First-principles data

an orthorhombic (Pca2_1) HfO2(001) ferroelectric capacitor with W(110) electrodes at zero bias (8 cation planes thick, bcc W strained to fit the film, abrupt single-domain model, polarization counted from cubic fluorite, with 1/2 O removed and 1/2 N added for each outermost cation at its top interface, polarized toward the top interface) was studied in PBEsol with a finer k-mesh on r2SCAN+rVV10 geometries (remark: not checked against measurements; includes any change in the interface's reconstruction), where its energy change from the stoichiometric interface (relative to O2 and N2 at 0 K, uncorrected) equals 2.01 eV per O replaced.
Within RPBE on r2SCAN+rVV10 geometries, an orthorhombic (Pca2_1) HfO2(001) ferroelectric capacitor with Mo(110) electrodes at zero bias (8 cation planes thick, bcc Mo strained to fit the film, abrupt single-domain model, polarization counted from cubic fluorite, with 1/2 O removed and 1/2 N added for each outermost cation at its top interface, polarized away from the top interface) (remark: not checked against measurements; includes any change in the interface's reconstruction) is found to have an energy change from the stoichiometric interface (relative to O2 and N2 at 0 K, uncorrected) of 2.03 eV per O replaced.